Relaxed structures from a DFT study of the reaction O-H* + O-La(iPrCp)2* → (O)2La(iPrCp)* + iPrCpH (later ligand exchange; following O-H* + La(iPrCp)3 → O-La(iPrCp)2* + iPrCpH; the grafted La is bonded to one O and two OH of the surface) on hydroxylated hexagonal La2O3(0001), with 10.0 OH per nm²

They can include metastable forms and reference structures, such as a clean host or a free molecule. Learned potentials proposed many of the starting structures, and made any amorphous part.

A slab (C8H21La37O60), relaxed in r2SCAN+rVV10 with the first 45 atoms held:
126
Lattice="11.7859 0 0 -5.893 10.2069 0 0 0 30" pbc="T T F"
O 1.963 1.134 6
O 5.891 1.134 6
O 9.82 1.134 6
O -0.001 4.536 6
O 3.927 4.536 6
O 7.856 4.536 6
O -1.966 7.938 6
O 1.963 7.938 6
O 5.891 7.938 6
La -0.001 2.267 6.603
La 3.928 2.267 6.603
La 7.856 2.267 6.603
La -1.965 5.67 6.603
La 1.963 5.67 6.603
La 5.892 5.67 6.603
La -3.93 9.072 6.603
La -0.001 9.072 6.603
La 3.928 9.072 6.603
O 3.926 0 8.106
O 7.855 0 8.106
O 11.784 0 8.106
O 1.962 3.402 8.106
O 5.891 3.402 8.106
O 9.82 3.402 8.106
O -0.002 6.805 8.106
O 3.926 6.805 8.106
O 7.855 6.805 8.106
La 1.96 1.131 9.585
La 5.888 1.131 9.585
La 9.817 1.131 9.585
La -0.005 4.533 9.585
La 3.924 4.533 9.585
La 7.853 4.533 9.585
La -1.969 7.936 9.585
La 1.96 7.936 9.585
La 5.888 7.936 9.585
O -0.004 2.265 10.241
O 3.924 2.265 10.241
O 7.853 2.265 10.241
O -1.968 5.668 10.241
O 1.96 5.668 10.241
O 5.889 5.668 10.241
O -3.933 9.07 10.241
O -0.004 9.07 10.241
O 3.924 9.07 10.241
O 5.883 1.036 11.993
O 1.894 1.176 12.04
O 9.884 1.191 12.049
O 5.887 7.951 11.959
O 3.996 4.555 12.107
O 7.779 4.574 12.088
O -0.004 4.566 12.219
O -1.93 7.872 12.159
O 1.934 7.888 12.156
La 3.929 2.198 12.684
La 7.837 2.212 12.691
La 5.883 5.8 12.746
La -3.982 9.103 12.737
La 0 9.069 12.665
La 3.98 9.119 12.74
La -0.001 2.263 12.789
La -2.058 5.604 12.759
La 2.052 5.617 12.751
O 5.869 2.656 14.28
O 2.571 3.172 14.33
O 9.143 3.259 14.342
O -4.061 7.235 14.344
O 4.105 7.25 14.281
O 5.932 9.943 14.257
O 3.542 0.078 14.427
O 8.157 0.198 14.396
H 5.906 3.553 14.695
O -0.014 8.681 14.999
O 1.761 5.772 15.122
O 5.893 5.132 15.214
O -1.702 5.841 15.159
O -0.056 2.479 15.304
La 1.922 1.354 15.71
La 9.739 1.414 15.778
La 5.857 7.852 15.763
La -2.123 8.03 15.774
La 2.105 8.001 15.822
La 5.957 0.714 15.902
La 3.72 4.564 15.865
La 8.074 4.668 15.883
La 0.024 4.775 16.33
O 4.208 2.236 16.752
O 7.517 2.391 16.791
O 4.301 9.466 16.835
O -4.131 9.474 16.949
O 3.935 6.622 17.18
O 7.882 6.7 17.291
O 1.879 3.525 17.391
O -1.877 3.623 17.427
O 0.229 6.937 17.357
O 1.506 9.665 17.473
H 3.668 9.439 17.567
H 4.032 2.186 17.697
H 7.673 2.159 17.713
H -4.211 8.933 17.741
O -1.426 9.632 17.675
H -2.344 9.918 17.773
H 3.981 6.76 18.129
H -3.824 6.631 18.247
H 2.017 3.444 18.339
H 9.692 3.516 18.356
La 0.263 8.457 18.902
H 2.262 5.667 19.171
H 4.54 5.717 20.121
H 3.829 7.341 20.189
H 3.119 3.664 20.34
H -0.543 5.337 20.256
C 2.374 5.711 20.266
H 1.358 3.801 20.539
C 3.742 6.317 20.568
C -0.132 6.218 20.733
C 2.316 4.269 20.777
C 1.243 6.537 20.828
C -0.877 7.246 21.35
H -1.953 7.273 21.465
C 1.338 7.776 21.509
H 3.92 6.358 21.645
C 0.031 8.212 21.83
H 2.253 8.286 21.78
H 2.43 4.243 21.863
H -0.221 9.104 22.388

A slab (C8H21La37O60), relaxed in r2SCAN+rVV10 with the first 45 atoms held:
126
Lattice="11.7859 0 0 -5.893 10.2069 0 0 0 30" pbc="T T F"
O 1.963 1.134 6
O 5.892 1.134 6
O 9.82 1.134 6
O -0.001 4.536 6
O 3.927 4.536 6
O 7.856 4.536 6
O -1.966 7.938 6
O 1.963 7.938 6
O 5.892 7.938 6
La -0.001 2.267 6.603
La 3.928 2.267 6.603
La 7.856 2.267 6.603
La -1.965 5.67 6.603
La 1.963 5.67 6.603
La 5.892 5.67 6.603
La -3.93 9.072 6.603
La -0.001 9.072 6.603
La 3.928 9.072 6.603
O 3.926 0 8.106
O 7.855 0 8.106
O 11.784 0 8.106
O 1.962 3.402 8.106
O 5.891 3.402 8.106
O 9.82 3.402 8.106
O -0.002 6.805 8.106
O 3.926 6.805 8.106
O 7.855 6.805 8.106
La 1.96 1.131 9.585
La 5.888 1.131 9.585
La 9.817 1.131 9.585
La -0.005 4.533 9.585
La 3.924 4.533 9.585
La 7.853 4.533 9.585
La -1.969 7.936 9.585
La 1.96 7.936 9.585
La 5.888 7.936 9.585
O -0.004 2.265 10.241
O 3.924 2.265 10.241
O 7.853 2.265 10.241
O -1.968 5.668 10.241
O 1.96 5.668 10.241
O 5.889 5.668 10.241
O -3.933 9.07 10.241
O -0.004 9.07 10.241
O 3.924 9.07 10.241
O 5.897 1.032 11.992
O 1.891 1.185 12.04
O 9.884 1.182 12.05
O 5.877 7.954 11.957
O 4.002 4.562 12.096
O 7.788 4.564 12.095
O 1.926 7.877 12.139
O -0.001 4.57 12.218
O -1.944 7.884 12.172
La 3.94 2.199 12.682
La 7.847 2.207 12.688
La 5.896 5.8 12.744
La -4.003 9.117 12.722
La 0.002 9.063 12.667
La -0.001 2.269 12.786
La -2.053 5.608 12.764
La 2.06 5.616 12.751
La 3.959 9.104 12.755
O 5.886 2.641 14.276
O 2.636 3.204 14.339
O 9.212 3.23 14.319
O 4.066 7.216 14.331
O -4.117 7.257 14.281
O 5.829 9.949 14.268
O 3.592 0.13 14.4
O 8.207 0.145 14.43
H 5.915 3.54 14.69
O 0.025 8.658 14.997
O 1.741 5.781 15.128
O 5.927 5.119 15.203
O -1.721 5.833 15.169
O 0.042 2.494 15.304
La 9.843 1.372 15.692
La -2.163 8.075 15.732
La 2.019 1.404 15.782
La 5.89 7.839 15.767
La 5.878 0.7 15.892
La 3.748 4.608 15.852
La 8.095 4.61 15.891
La 2.08 7.945 15.888
La 0.018 4.777 16.338
O 7.588 2.277 16.732
O 4.28 2.332 16.787
O -4.349 9.476 16.86
O 4.094 9.485 16.974
O 7.856 6.668 17.176
O 3.972 6.629 17.257
O -1.861 3.573 17.42
O 1.898 3.555 17.398
O 0.315 6.929 17.393
O -1.465 9.561 17.446
H -3.759 9.376 17.619
H 4.095 2.144 17.713
H 7.717 2.172 17.68
O 1.426 9.735 17.713
H 2.376 9.932 17.732
H 4.341 9.136 17.835
H -3.857 6.872 18.112
H 3.925 6.602 18.217
H 2.094 3.536 18.338
H 9.764 3.428 18.356
La -0.221 8.428 18.885
H -2.284 5.659 19.138
H 1.83 6.053 19.437
H -0.029 4.475 19.547
C -1.928 6.321 19.918
H -3.508 7.904 20.041
H 2.38 4.613 20.308
C 1.691 5.463 20.35
C -2.558 7.503 20.375
C 0.237 5 20.476
C -0.719 6.152 20.629
H 1.982 6.065 21.215
C -1.739 8.07 21.372
H 0.737 3.13 21.484
C -0.606 7.238 21.531
C 0.092 4.001 21.629
H -0.941 3.66 21.717
H -1.956 8.965 21.939
H 0.19 7.393 22.248
H 0.365 4.472 22.577

A slab (C8H21La37O60), relaxed in r2SCAN+rVV10 with the first 45 atoms held:
126
Lattice="11.7859 0 0 -5.893 10.2069 0 0 0 30" pbc="T T F"
O 1.963 1.134 6
O 5.891 1.134 6
O 9.82 1.134 6
O -0.001 4.536 6
O 3.927 4.536 6
O 7.856 4.536 6
O -1.966 7.938 6
O 1.963 7.938 6
O 5.891 7.938 6
La -0.001 2.267 6.603
La 3.928 2.267 6.603
La 7.856 2.267 6.603
La -1.965 5.67 6.603
La 1.963 5.67 6.603
La 5.892 5.67 6.603
La -3.93 9.072 6.603
La -0.001 9.072 6.603
La 3.928 9.072 6.603
O 3.926 0 8.106
O 7.855 0 8.106
O 11.784 0 8.106
O 1.962 3.402 8.106
O 5.891 3.402 8.106
O 9.82 3.402 8.106
O -0.002 6.805 8.106
O 3.926 6.805 8.106
O 7.855 6.805 8.106
La 1.96 1.131 9.585
La 5.888 1.131 9.585
La 9.817 1.131 9.585
La -0.005 4.533 9.585
La 3.924 4.533 9.585
La 7.853 4.533 9.585
La -1.969 7.936 9.585
La 1.96 7.936 9.585
La 5.888 7.936 9.585
O -0.004 2.265 10.241
O 3.924 2.265 10.241
O 7.853 2.265 10.241
O -1.968 5.668 10.241
O 1.96 5.668 10.241
O 5.889 5.668 10.241
O -3.933 9.07 10.241
O -0.004 9.07 10.241
O 3.924 9.07 10.241
O 5.886 1.034 11.993
O 1.893 1.177 12.036
O 9.885 1.19 12.05
O 5.881 7.952 11.957
O 3.999 4.553 12.109
O 7.781 4.576 12.088
O -0.002 4.565 12.219
O -1.931 7.873 12.169
O 1.935 7.889 12.153
La 3.933 2.195 12.683
La 7.838 2.214 12.693
La 2.055 5.618 12.748
La 5.885 5.801 12.748
La -3.992 9.107 12.727
La 0.002 9.068 12.672
La 3.975 9.118 12.745
La -0.001 2.263 12.789
La -2.054 5.6 12.759
O 5.872 2.65 14.279
O 2.582 3.159 14.335
O 9.16 3.267 14.335
O -4.074 7.24 14.335
O 4.113 7.245 14.288
O 5.919 9.95 14.262
O 3.528 0.062 14.415
O 8.157 0.209 14.399
H 5.917 3.546 14.695
O -0.01 8.667 15.009
O 1.774 5.758 15.109
O 5.905 5.129 15.212
O -1.693 5.855 15.166
O -0.042 2.482 15.306
La 1.933 1.353 15.717
La -2.156 8.053 15.728
La 9.754 1.413 15.769
La 5.85 7.854 15.773
La 2.107 7.983 15.85
La 5.983 0.706 15.916
La 3.735 4.556 15.861
La 8.084 4.673 15.887
La 0.038 4.771 16.318
O 4.224 2.233 16.748
O 7.538 2.395 16.784
O 4.276 9.459 16.841
O -4.138 9.477 16.958
O 3.955 6.597 17.204
O 7.87 6.71 17.272
O 1.888 3.513 17.389
O -1.867 3.631 17.432
O 0.386 6.897 17.388
O 1.493 9.656 17.499
H 3.618 9.462 17.554
O -1.401 9.617 17.619
H 4.037 2.181 17.691
H 7.703 2.208 17.714
H -4.196 8.913 17.736
H -2.315 9.871 17.803
H -3.775 6.672 18.223
H 3.988 6.755 18.151
H 2.016 3.482 18.341
H 9.732 3.503 18.366
La 0.213 8.423 18.901
H -1.976 5.753 19.297
H 2.026 5.966 19.274
H 0.179 4.454 19.777
C -1.585 6.432 20.047
H -3.096 8.079 20.118
H 2.668 4.635 20.241
C 1.988 5.493 20.262
C -2.156 7.66 20.455
C 0.555 5.068 20.607
C -0.369 6.25 20.738
H 2.374 6.186 21.015
C -1.298 8.239 21.414
C -0.193 7.373 21.585
H 1.171 3.317 21.756
C 0.546 4.207 21.874
H -1.471 9.165 21.945
H -0.468 3.889 22.119
H 0.62 7.523 22.285
H 0.928 4.778 22.724

A molecule (C8H12), relaxed in r2SCAN+rVV10:
20
C8H12
H 1.729 -0.413 -1.344
C 1.704 -0.236 -0.262
C 0.297 -0.092 0.251
C -0.644 0.972 -0.223
C -0.894 0.863 -1.733
C -1.965 0.961 0.536
C 0.089 -1.059 1.171
C 1.294 -1.868 1.32
C 2.251 -1.403 0.497
H 2.288 0.679 -0.098
H -0.159 1.943 -0.046
H -1.358 -0.096 -1.971
H 0.033 0.941 -2.302
H -1.562 1.659 -2.069
H -2.497 0.021 0.37
H -2.609 1.773 0.195
H -1.81 1.076 1.61
H -0.824 -1.22 1.728
H 1.386 -2.71 1.993
H 3.252 -1.79 0.377
